* AlRh (Pm-3m, #221), under [100] uniaxial tensile stress: r²SCAN (remark: past the first instability in r2SCAN) transverse strain (perpendicular to the load and to [010], at 42.5% tensile strain) -9.8 %, transverse strain (perpendicular to the load and to [010], at 45% tensile strain) -10.1 %, transverse strain (perpendicular to the load and to [010], at 47.5% tensile strain) -10.3 %, transverse strain (perpendicular to the load and to [010], at 50% tensile strain) -10.6 %, transverse strain (perpendicular to the load and to [010], at 52.5% tensile strain) -10.8 %, transverse strain (perpendicular to the load and to [010], at 55% tensile strain) -11.0 %
* Cu (Fm-3m, #225), ordered alloy with Mn substituting for 1 of 16 Cu atoms, neutral Cu15Mn cell of space group Im-3m, uniaxial tension along [110], other stress components relaxed: r²SCAN magnetic moment (per 16-atom cell, at 0% tensile strain) 4.34 μB, magnetic moment (per 16-atom cell, at 1% tensile strain) 4.34 μB, magnetic moment (per 16-atom cell, at 2.5% tensile strain) 4.34 μB, magnetic moment (per 16-atom cell, at 5% tensile strain) 4.35 μB, magnetic moment (per 16-atom cell, at 6.2% tensile strain) 4.35 μB, magnetic moment (per 16-atom cell, at 6.9% tensile strain) 4.35 μB
* initially clean Al(111) with 7.3 F atoms added per nm², recoil ejection of AlF from the surface, single trajectory, E_recoil = 5.364 eV, whole-group kick of AlF (shared ligands counted) outward along the surface normal, 7 Al-Al + 1 F-Al anchoring bonds, Al depth 4.69 Å below the highest atom, 0.83 nm² cell at 0 K: r2SCAN molecular dynamics gain in potential energy (at 126.13 fs) 4.03 eV, gain in potential energy (at 168.63 fs) 4.21 eV, gain in potential energy (at 224.2 fs) 4.26 eV, gain in potential energy (at 289.58 fs) 4.19 eV, gain in potential energy (at 358.23 fs) 4.24 eV
* a shorted capacitor of wurtzite AlN (0001) between Pt(111) electrodes, 8 cation planes thick, fcc Pt strained to fit the film, abrupt single-domain model, with 1/3 N added for each outermost cation at its top interface: PBEsol with a finer k-mesh on r2SCAN+rVV10 geometries (remark: not checked against measurements; an electrode reconstructed) energy difference between the polarities (polarized up minus down) 0.14 J/m²
* interstitial O2 in a-InGaZnO with In:Ga:Zn = 2:1:2: r²SCAN (remark: a learned potential made the glass; not checked against measurements; it may sooner change its charge at most sites; a lower hop is often missed; one hop doesn't show how mobile it is; the sites that gave a value needn't be typical) standard deviation over sites beside voids of the lowest single-hop barrier (charge 0, O2 moves to another place) 0.55 eV
* GaP (F-43m) with Si replacing 1.56% of the P atoms (3.9×10²⁰ cm⁻³), neutral dopants on a regular lattice, r2SCAN cell of the dopant-free crystal, SOC off: TASK on r2SCAN geometries (remark: not checked against measurements) Fermi level below the valence band edge (undoped host with as many holes in jellium) 0.145 eV
* Al3Nb (I4/mmm, #139), vacancy-mediated Al self-diffusion, host-atom diffusion: PBEsol on r2SCAN geometries (remark: not checked against measurements; activation energies built on it missed their lab check) migration barrier (within the (001) plane) 0.87 eV, upper bound on the migration barrier (in all three dimensions) 1.20 eV
* SiO2(101) (α-cristobalite, 4.9 single silanols/nm²), reaction Y-O-H* + LaCp3 → Y-O-La(C5H5)2* + CpH (next cycle's ligand exchange; following O-H* + YCp3 → O-Y(C5H5)2* + CpH and then O-Y(C5H5)2* + H2O → O-Y(C5H5)(OH)* + CpH and then O-Y(C5H5)(OH)* + H2O → O-Y(OH)2* + CpH; the grafted Y is bonded to three O and one OH of the surface), in-plane supercell area of 1.63 nm²: r2SCAN+rVV10 (remark: a surface group had already gained or lost an atom, unlike in the equation; the starting fragment isn't quite the equation's) highest occupied level of the slab (after the step, with any gaseous product gone, relative to vacuum) -5.21 eV, lowest unoccupied level of the slab (after the step, with any gaseous product gone, relative to vacuum) -1.41 eV, change in the cell's outward dipole (after the step, with any gaseous product gone, from the surface before the step) 0.00 e Å
* Ru(chd) adsorbed on Ru/Si-terminated CsCl-type RuSi(110) precovered with 14.4 Si per nm², 0.97 nm² cell, chd: 1,3-cyclohexadiene: optB88-vdW//rev-vdW-DF2 (remark: the same calculation in rev-vdW-DF2 missed its lab check on clean surfaces; the surface itself rearranges) formation energy (against Ru(s), CH4(g) and H2(g)) 4.61 eV, change in adsorption energy from the clean surface (positive if weaker) -1.16 eV
* wurtzite GaN, Be-Ca pair (Be_Ga–Ca_Ga), M_tot = 1 μ_B at q = -1, M_tot = 0 μ_B at q = -2: DD-r2SCAN + one-dimensional multiphonon theory with HSE06 coupling (remark: the pair isn't bound at some charges; from an extrapolated curve; other routes probably dominate; such values missed their lab check badly, and real capture can be far faster) direct multiphonon capture cross-section at 300 K (hole capture at charge -2) 4.8e-17 cm²
* the reaction CH3OH* → CH3* + OH* on Ru(0001) precovered with 1.3 hfac per nm², 1.59 nm² cell, hfac: hexafluoroacetylacetonate: rev-vdW-DF2 (remark: this method missed its lab check on clean surfaces' barriers; the barrier may be too high, as the path starts above the reactants' lowest state) activation barrier from the adsorbed reactant 2.09 eV, reverse activation barrier from the separately adsorbed products 2.81 eV, energy of the transition state relative to the gas-phase reactant 0.90 eV
* amorphous In-Ga-Zn oxide (In:Ga:Zn = 1:4:1), O atom (bonded to 2 In, 1 Ga and 1 Zn; 3.59 Å from the defect) at interstitial H (charge -1; as a hydroxyl; nearest metals Zn at 2.4 Å, Ga at 2.5 Å, In at 2.6 Å, Zn at 2.7 Å and Zn at 2.7 Å): HSE06 on r2SCAN geometries (remark: such values missed their lab check; a learned potential made the glass; it may ionize in a larger cell; metals trap two of the electrons, and in HSE06 such forms are almost never as stable as charge +1) quadrupole coupling C_Q of ¹⁷O 2.74 MHz
* AlTi2C (P63/mmc, #194), He bound to the Al vacancy, nearest neighbors of He: 3 Ti: r²SCAN (remark: rough, from a coarse k-mesh) relaxation volume -0.1 Å³
* BPSG (Si28B6P4O75 model, Si:B:P = 14:3:2), reaction P=O + HCl → P(Cl)-OH of one molecule with one P=O bond, on average for 2 bonds taken as representative: r2SCAN on r2SCAN+rVV10 geometries (remark: barely checked against measurements; the glass is a bond-switching model; probably about 0.2 eV too low, to judge by coupled cluster on molecules; many such bonds gave no path; the molecule may have easier ways to react; at some sites it includes a lasting rearrangement of the glass) transition-state energy (relative to the free gas and the empty glass) 1.13 eV
* hydroxylated (001) surface of monoclinic ZrO2 with 7.5 bridging OH groups per nm², band of the antisymmetric Zr-O stretch of OH bonded to two Zr (2 modes per cell) at the reacting site after the step O-H* + MoO2Cl2 → O-MoO2Cl* + HCl, in-plane cell area of 1.1 nm²: GGA-PBEsol (remark: not checked against measurements; the product may have lower forms; less sure, as it couples to atoms that were held; rough, from few k-points) infrared intensity (per cell, summed over both in-plane directions) 100 km/mol
* short-circuited capacitor of tetragonal P4mm KNbO3(001) with TiN(001) electrodes, 16 cation planes thick, ending in NbO2 below and KO above, rock-salt TiN strained to fit the film, started as one domain, polarized away from the top interface, at the interface that the polarization points away from: r2SCAN+rVV10 (remark: not checked against measurements; the electrode is strained by up to 6.0%) areal density of contacts from the film's O to the electrode's Ti 6.3 per nm², shortest length of contacts from the film's O to the electrode's Ti 1.75 Å, mean length of contacts from the film's O to the electrode's Ti 1.75 Å, areal density of contacts from the film's K to the electrode's Ti 31.7 per nm², shortest length of contacts from the film's K to the electrode's Ti 3.04 Å, mean length of contacts from the film's K to the electrode's Ti 3.45 Å
* PtAl2 (Fm-3m), interstitial F, under 1 bar of F2, if no compound forms: r²SCAN (remark: not checked against measurements; the lowest interstitial has a host atom off its site, which may take a high barrier to reach; in the undisturbed crystal it would dissolve less, bind to vacancies more strongly and perhaps move faster; beyond the dilute limit, so only a formal value) log10 of the solubility in F atoms per host atom (100 °C) 29.1, log10 of the solubility in F atoms per host atom (400 °C) 14.8, log10 of the solubility in F atoms per host atom (800 °C) 8.2
* hydroxylated m-HfO2(-111) (2.3 terminal OH, 2.3 bridging OH and 2.3 H2O per nm²), reaction O-H* + SiH(NMe2)3 → O-SiH(NMe2)2* + HNMe2 (first ligand exchange), A = 1.31 nm² per surface cell: HSE06-D3(BJ)//r2SCAN+rVV10 (remark: not checked against measurements) adsorption energy before reaction (negative if bound) -1.01 eV, reaction energy (from the separated reactants to the separated products) -1.13 eV, reaction energy (from the separated reactants to the separated products, at the best site found) -1.47 eV, reaction energy (from the separated reactants to the adsorbed products, before desorption) -1.74 eV, desorption energy of the gaseous product 0.61 eV
* aqueous-phase [La(H3SiO4)2(H2O)6]+, square antiprismatic, singlet, ligand bound by 2 O, protonated at O ×6; ligand, in any protonation state: silicate: B3LYP-D4/C-PCM with no outer waters O-H bond length of the most positive H 0.970 Å, zero-point energy 625.7 kJ/mol, coordination number of La 8
* Ge(111), with one H on each top Ge atom, etch step I(g) → I (on the site's own Ge), with none of the surface's bonds parted (the first reaction of I• near the Ge-Ge back bond of (*Ge)3GeI), 1.25 nm² cell: RPBE//r2SCAN+rVV10 (remark: r2SCAN+rVV10 missed its lab check on barriers; a barrierless path may exist; a lower path may exist; another bond may react more easily; its electronic state is in doubt; semilocal DFT tends to lower or remove radicals' barriers; the product is barely a minimum; the saddle may be that of another motion) reverse barrier 0.02 eV
* a-InGaZnO4 (6.9 OH/nm²), band of the bend of OH bonded to Ga and In (mixed with the antisymmetric deformation of SiH3 bonded to O; umbrella of SiH3 bonded to O; the higher in wavenumber of 2 such; one mode per cell) at the reacting site after the step O-H* + SiH3(NiPr2) → O-SiH3* + HNiPr2, in-plane cell area of 1.2 nm²: r2SCAN+rVV10 (remark: not checked against measurements; one small patch, and a learned potential made the glass; the product may have lower forms) infrared intensity (per cell, field normal to the surface) 10 km/mol
* cubic ZnS (F-43m) doped with Cl on 3.12% of the S sites (8.0×10²⁰ cm⁻³), neutral dopants on a regular lattice, r2SCAN cell of the dopant-free crystal, SOC off: TASK on r2SCAN geometries (remark: the same calculation in HSE06 missed its lab check; the sampled k-points may miss some valleys) Fermi level above the valence band edge 4.601 eV, rise of the absorption edge 0.905 eV, optical effective mass of the electrons 0.502 m_e, unscreened plasma energy 1.48 eV
* am-In2O3, In atom (with a share of the trapped electrons; neighbours O at 2.12, 2.14, 2.22 and 2.25 Å; nearest metal In at 3.16 Å; 2.46 Å from the defect) at interstitial H (charge -1; as a hydroxyl; nearest metals In at 2.5 Å, In at 2.7 Å, In at 2.8 Å, In at 2.9 Å and In at 2.9 Å): r²SCAN (remark: not checked against measurements; a learned potential made the glass; it may ionize in a larger cell; metals trap two of the electrons, and in HSE06 such forms are almost never as stable as charge +1; includes a lasting rearrangement of the glass; without the cell's charged background, about 0.2 eV higher per unit of positive charge; with the core hole its sign may differ) initial-state In 1s binding-energy shift (relative to its element's mean in the defect-free film) 0.39 eV, initial-state In 1s binding-energy shift (relative to the same atom without the defect) 0.04 eV
* β-Ga2O3 (C2/m, #12), Li-Si pair (Li_Ga–Si_Ga), charge-state-specific ground-state geometry: DD-r2SCAN (remark: not checked against measurements) relaxation volume (charge -1, Fermi level at the valence band top) -1.6 Å³, relaxation volume (charge -1, Fermi level at the conduction band bottom) -8.7 Å³, slope of the formation energy with tensile biaxial strain in the (001) plane (charge -1, Fermi level at the valence band top) 3 meV/%, slope of the formation energy with tensile strain under uniaxial stress along [100] (charge -1, Fermi level at the valence band top) -6 meV/%